Computed values

NbCo2Ir [#225]
functional: TM
E_f: -0.06 eV atom⁻¹

BaAgTeF [P4/nmm]
functional: SOGGA
E_f: -1.97 eV atom⁻¹

PbFBr [#129]
functional: r²SCAN+rVV10
E_f: -1.99 eV atom⁻¹

CsNaMgCdBi2 [Pmm2]
functional: rev-vdW-DF2
remark: doubtful: it includes the strain energy of another functional's geometry
E_f: -0.37 eV atom⁻¹

SnPb2STe2 [#12], C2/m order
functional: PET-OMat-S (machine-learned potential)
E_f: -0.39 eV atom⁻¹

CaPdPtGe2 [I-4m2]
functional: MACE-MPA-0 (machine-learned potential)
E_f: -0.74 eV atom⁻¹

PtSeTe [#156]
functional: rev-vdW-DF2
E_f: -0.34 eV atom⁻¹

Hf3Rh [#223]
functional: r2SCAN
E_f: -0.32 eV atom⁻¹